First-principles data

formula	space group	theory	remark	result
Cs2KInBr3Cl	Pm	HLE16	doubtful	direction-averaged hole mass m_h (harmonic mean) 2.380 m0
ordered Sr0.5Ca0.5GeTe0.5S1.5	Pm, monoclinic	LDA	-	direction-averaged hole mass m_h (harmonic mean) 1.253 m0
Li2MgTiSe4	I-4	LDA	-	direction-averaged hole mass m_h (harmonic mean) 1.154 m0
Au1 La1 O1 S1	Cmme, orthorhombic	vdW-DF2	-	direction-averaged hole mass m_h (harmonic mean) 0.426 m0; isotropic shear modulus μ (Hill approximation) 26.66 GPa; Hill-averaged Young's modulus 70.82 GPa; ν (Hill average) 0.328; polycrystalline longitudinal sound velocity 3.736 km s⁻¹
As3 Bi1 S6	P21/m, monoclinic	rVV10	-	direction-averaged hole mass m_h (harmonic mean) 0.890 m0
B1 Ga2 N5 Sc2	Imm2, orthorhombic	r2SCAN	-	direction-averaged hole mass m_h (harmonic mean) 1.015 m0
Hf1 Mo1 O8 W1	P3m1, trigonal	MVS	doubtful	direction-averaged hole mass m_h (harmonic mean) 4.784 m0
O7 Sc2 Sn1 Ti1	Cm, monoclinic	r2SCAN	doubtful	direction-averaged hole mass m_h (harmonic mean) 2.290 m0
Al1 Na1 Se2 Sn1 Te2	C2, monoclinic	r2SCAN	doubtful	direction-averaged hole mass m_h (harmonic mean) 1.381 m0
Au1 N2 Te1	P-1, triclinic	optB88-vdW	doubtful	direction-averaged hole mass m_h (harmonic mean) 1.958 m0
CdGa4Sb4Te	R3m	r2SCAN	-	direction-averaged hole mass m_h (harmonic mean) 0.057 m0
InGa3BP5	R3m	LDA	doubtful: the gap is so narrow that the bands may be inverted	direction-averaged hole mass m_h (harmonic mean) 0.244 m0
CsMgAgSe2	Cmme	r2SCAN	-	direction-averaged hole mass m_h (harmonic mean) 0.792 m0; largest normal-mode wavenumber at the simulation cell's Brillouin-zone center 342.3 cm-1
Cl4 Cs1 Tl1 Zn1	I4mm, tetragonal	r2SCAN+SOC	-	direction-averaged hole mass m_h (harmonic mean) 1.889 m0
Ca2 Cd1 O3	Immm, orthorhombic	r2SCAN	-	direction-averaged hole mass m_h (harmonic mean) 1.594 m0
Ag2 Ge1 Hg1 S1 Te3	Cm, monoclinic	r2SCAN	-	direction-averaged hole mass m_h (harmonic mean) 0.154 m0; largest normal-mode wavenumber at the simulation cell's Brillouin-zone center 362.0 cm-1; alloy formation enthalpy from the I-42m parent compounds Ag2HgGeS4 and Ag2HgGeTe4 9.344 meV/atom
SrThF6	Fm-3m	r2SCAN+D3(BJ)	doubtful	direction-averaged hole mass m_h (harmonic mean) 1.905 m0
La2 Na1 O3 S3 Ta1	Pc, monoclinic	r2SCAN+D3(BJ)-ATM	doubtful	direction-averaged hole mass m_h (harmonic mean) 2.618 m0
Pb3 S1 Te4 Zn2	Cm, monoclinic	vdW-DF3-opt1	-	direction-averaged hole mass m_h (harmonic mean) 0.643 m0
Ge1 La1 O5 Sc1	C2/c, monoclinic	LDA	-	direction-averaged hole mass m_h (harmonic mean) 1.082 m0
In2B2O4SeS	Cm	r2SCAN	-	direction-averaged hole mass m_h (harmonic mean) 1.612 m0
CsKTe	P4/nmm	LDA	-	direction-averaged hole mass m_h (harmonic mean) 1.416 m0
Ag2 Br6 Hf1	P-31m, trigonal	r2SCAN+D3(BJ)	doubtful	direction-averaged hole mass m_h (harmonic mean) 1.365 m0
H4 Pd1 Sr1	Immm, orthorhombic	PBEsol	-	direction-averaged hole mass m_h (harmonic mean) 0.657 m0; isotropic shear modulus μ (Hill approximation) 18.21 GPa; Hill-averaged Young's modulus 47.46 GPa; ν (Hill average) 0.303; polycrystalline longitudinal sound velocity 3.731 km s⁻¹